{"formula": "CuHF₃", "sg": "P2₁/c", "xc": "r²SCAN shifted to the HSE06 gap", "static refractive index n(0)": 1.48, "clamped-ion dielectric permittivity ε(∞)": 2.20, "index of refraction at 589 nm": 1.49, "birefringence in the long-wavelength limit": 0.074, "birefringence at 589 nm": 0.083, "Abbe number": 54}
{"formula": "C₂₀H₁₉N", "sg": "P1̄", "xc": "r²SCAN+rVV10 shifted to the HSE06 gap", "static refractive index n(0)": 1.83, "clamped-ion dielectric permittivity ε(∞)": 3.36, "index of refraction at 589 nm": 1.90, "birefringence in the long-wavelength limit": 0.385, "birefringence at 589 nm": 0.468, "Abbe number": 16}
{"formula": "double perovskite Ca₂ScTaO₆", "xc": "r²SCAN shifted to the HSE06 gap", "static refractive index n(0)": 2.00, "clamped-ion dielectric permittivity ε(∞)": 4.01, "index of refraction at 589 nm": 2.04, "birefringence in the long-wavelength limit": 0.013, "birefringence at 589 nm": 0.015, "Abbe number": 36}
{"formula": "copper cadmium aluminum telluride (CuCdAlTe₃)", "sg": "Cm", "xc": "r²SCAN+rVV10 shifted to the HSE06 gap", "static refractive index n(0)": 2.81, "clamped-ion dielectric permittivity ε(∞)": 7.89, "index of refraction at 589 nm": 3.16, "birefringence in the long-wavelength limit": 0.075, "birefringence at 589 nm": 0.274, "photon energy at which the direct absorption coefficient reaches 1 μm⁻¹ [eV]": 1.77}
{"formula": "RbCuBr₂F", "sg": "P2₁/m", "xc": "r²SCAN+rVV10 shifted to the HSE06 gap", "static refractive index n(0)": 1.93, "clamped-ion dielectric permittivity ε(∞)": 3.72, "index of refraction at 589 nm": 2.21, "birefringence in the long-wavelength limit": 0.306, "birefringence at 589 nm": 0.786, "photon energy at which the direct absorption coefficient reaches 1 μm⁻¹ [eV]": 2.28}
{"formula": "DyCo(CN)₆·4H₂O", "sg": "Cmcm", "xc": "r²SCAN+rVV10 shifted to the HSE06 gap", "static refractive index n(0)": 1.64, "clamped-ion dielectric permittivity ε(∞)": 2.69, "index of refraction at 589 nm": 1.66, "birefringence in the long-wavelength limit": 0.009, "birefringence at 589 nm": 0.010, "Abbe number": 52}
{"formula": "CsGdO2", "sg": "R-3m", "xc": "r²SCAN shifted to the HSE06 gap", "static refractive index n(0)": 1.93, "clamped-ion dielectric permittivity ε(∞)": 3.74, "index of refraction at 589 nm": 1.97, "birefringence in the long-wavelength limit": 0.058, "birefringence at 589 nm": 0.061, "Abbe number": 36}
{"formula": "Ba3PbCl8", "sg": "I4/mmm", "xc": "r²SCAN+rVV10 shifted to the HSE06 gap", "static refractive index n(0)": 1.80, "clamped-ion dielectric permittivity ε(∞)": 3.25, "index of refraction at 589 nm": 1.84, "birefringence in the long-wavelength limit": 0.000, "birefringence at 589 nm": 0.000, "Abbe number": 33}
{"formula": "cesium manganese sulfide (CsMnS₂)", "sg": "C2/m", "xc": "r²SCAN+rVV10 shifted to the HSE06 gap", "static refractive index n(0)": 2.24, "clamped-ion dielectric permittivity ε(∞)": 5.03, "index of refraction at 589 nm": 2.24, "birefringence in the long-wavelength limit": 0.425, "birefringence at 589 nm": 0.286, "photon energy at which the direct absorption coefficient reaches 1 μm⁻¹ [eV]": 1.51}
{"formula": "RbC₆HO₄Cl₂·2H₂O", "sg": "P2₁/c", "xc": "r²SCAN+rVV10 shifted to the HSE06 gap", "static refractive index n(0)": 1.89, "clamped-ion dielectric permittivity ε(∞)": 3.57, "index of refraction at 589 nm": 2.37, "birefringence in the long-wavelength limit": 0.266, "birefringence at 589 nm": 0.920, "photon energy at which the direct absorption coefficient reaches 1 μm⁻¹ [eV]": 2.02}
{"formula": "cesium rubidium niobium iodide (CsRbNbI₆)", "sg": "C2", "xc": "r²SCAN+rVV10 shifted to the HSE06 gap", "static refractive index n(0)": 2.10, "clamped-ion dielectric permittivity ε(∞)": 4.40, "index of refraction at 589 nm": 2.58, "birefringence in the long-wavelength limit": 0.065, "birefringence at 589 nm": 0.470, "photon energy at which the direct absorption coefficient reaches 1 μm⁻¹ [eV]": 1.41}
{"formula": "La₂GeMoO₈", "sg": "I4̄", "xc": "r²SCAN shifted to the HSE06 gap", "static refractive index n(0)": 2.05, "clamped-ion dielectric permittivity ε(∞)": 4.22, "index of refraction at 589 nm": 2.11, "birefringence in the long-wavelength limit": 0.057, "birefringence at 589 nm": 0.067, "Abbe number": 28}
{"formula": "TlMnGe₂Cl₈", "sg": "P1̄", "xc": "r²SCAN+U+rVV10 shifted to the HSE06 gap", "static refractive index n(0)": 2.04, "clamped-ion dielectric permittivity ε(∞)": 4.18, "index of refraction at 589 nm": 1.95, "birefringence in the long-wavelength limit": 0.125, "birefringence at 589 nm": 0.211, "photon energy at which the direct absorption coefficient reaches 1 μm⁻¹ [eV]": 1.62}
{"formula": "Sr₂CuInO₃S", "sg": "P4/nmm", "xc": "r²SCAN shifted to the HSE06 gap", "static refractive index n(0)": 2.16, "clamped-ion dielectric permittivity ε(∞)": 4.66, "index of refraction at 589 nm": 2.30, "birefringence in the long-wavelength limit": 0.024, "birefringence at 589 nm": 0.055, "photon energy at which the direct absorption coefficient reaches 1 μm⁻¹ [eV]": 2.13}
{"formula": "ordered CuAlTe₁.₅Se₀.₅", "sg": "C2", "xc": "r²SCAN+rVV10 shifted to the HSE06 gap", "static refractive index n(0)": 2.77, "clamped-ion dielectric permittivity ε(∞)": 7.68, "index of refraction at 589 nm": 3.10, "birefringence in the long-wavelength limit": 0.014, "birefringence at 589 nm": 0.045, "photon energy at which the direct absorption coefficient reaches 1 μm⁻¹ [eV]": 2.19}
{"formula": "Ba2MgTeO6", "sg": "Fm-3m", "xc": "r²SCAN shifted to the HSE06 gap", "static refractive index n(0)": 1.91, "clamped-ion dielectric permittivity ε(∞)": 3.64, "index of refraction at 589 nm": 1.94, "Abbe number": 45, "photon energy at which the direct absorption coefficient reaches 1 μm⁻¹ [eV]": 4.48, "calculated optical absorption onset relative to Eg [eV]": 0.55}
{"formula": "C6H6F4N2O3", "sg": "P21", "xc": "r²SCAN+rVV10 shifted to the HSE06 gap", "static refractive index n(0)": 1.61, "clamped-ion dielectric permittivity ε(∞)": 2.59, "index of refraction at 589 nm": 1.64, "birefringence in the long-wavelength limit": 0.269, "birefringence at 589 nm": 0.293, "Abbe number": 27}
{"formula": "K₃PdHS₂O₆Cl₂", "sg": "Cmc2₁", "xc": "r²SCAN shifted to the HSE06 gap", "static refractive index n(0)": 1.73, "clamped-ion dielectric permittivity ε(∞)": 2.99, "index of refraction at 589 nm": 1.78, "birefringence in the long-wavelength limit": 0.139, "birefringence at 589 nm": 0.176, "Abbe number": 20}
{"formula": "CsCdCmTe₃", "sg": "Cmcm", "xc": "r²SCAN+rVV10 shifted to the HSE06 gap", "static refractive index n(0)": 2.56, "clamped-ion dielectric permittivity ε(∞)": 6.56, "index of refraction at 589 nm": 2.86, "birefringence in the long-wavelength limit": 0.165, "birefringence at 589 nm": 0.268, "photon energy at which the direct absorption coefficient reaches 1 μm⁻¹ [eV]": 2.46}
{"formula": "RuSiP₃O₁₁", "sg": "R3̄c", "xc": "r²SCAN shifted to the HSE06 gap", "static refractive index n(0)": 1.68, "clamped-ion dielectric permittivity ε(∞)": 2.84, "index of refraction at 589 nm": 1.72, "birefringence in the long-wavelength limit": 0.015, "birefringence at 589 nm": 0.032, "photon energy at which the direct absorption coefficient reaches 1 μm⁻¹ [eV]": 2.54}
{"formula": "RbZnSbCl6", "sg": "P312", "xc": "r²SCAN+rVV10 shifted to the HSE06 gap", "static refractive index n(0)": 1.87, "clamped-ion dielectric permittivity ε(∞)": 3.50, "index of refraction at 589 nm": 1.94, "birefringence in the long-wavelength limit": 0.049, "birefringence at 589 nm": 0.055, "Abbe number": 18}
{"formula": "tin monoxide (SnO)", "sg": "Pbcm", "xc": "r²SCAN+rVV10 shifted to the HSE06 gap", "static refractive index n(0)": 2.56, "clamped-ion dielectric permittivity ε(∞)": 6.53, "index of refraction at 589 nm": 2.80, "birefringence in the long-wavelength limit": 0.156, "birefringence at 589 nm": 0.209, "photon energy at which the direct absorption coefficient reaches 1 μm⁻¹ [eV]": 2.92, "experiment": "SnO (P4/nmm): refractive index = 2.78 (at 589 nm)"}
{"formula": "lanthanum silver tin telluride (LaAgSnTe₃)", "sg": "Cmcm", "xc": "r²SCAN+rVV10 shifted to the HSE06 gap", "static refractive index n(0)": 3.60, "clamped-ion dielectric permittivity ε(∞)": 12.9, "index of refraction at 589 nm": 4.93, "birefringence in the long-wavelength limit": 0.434, "birefringence at 589 nm": 1.175, "photon energy at which the direct absorption coefficient reaches 1 μm⁻¹ [eV]": 1.73}
{"formula": "GaSI", "sg": "Pca2₁", "xc": "r²SCAN shifted to the HSE06 gap with spin–orbit coupling", "static refractive index n(0)": 2.21, "clamped-ion dielectric permittivity ε(∞)": 4.90, "index of refraction at 589 nm": 2.33, "birefringence in the long-wavelength limit": 0.186, "birefringence at 589 nm": 0.226, "Abbe number": 13}